Simulation summary

| Crystal | Method | Remark | Shortest bond from adsorbate Ir to surface Ir [Å] | Shortest bond from adsorbate C to surface Ir [Å] | Longest C-C bond length within the adsorbate [Å] | Longest Ir-C bond length within the adsorbate [Å] |
|---|---|---|---|---|---|---|
| Ir(cyclo[CH2CH2CHCHCH2CHCHCH])(MeCp) adsorbed on Ir(100) | rev-vdW-DF2 | an adsorbate's ring lies on the surface, and has nearly left its metal; close to its periodic image, so may depend on the cell's size | 2.51 | 2.12 | 1.53 | 2.10 |